Calculated properties

With HSE06, we obtain for rhombohedral CdZn₂In₂O₆ (R3m, rhombohedral) a calculated direct band gap of 2.062 eV.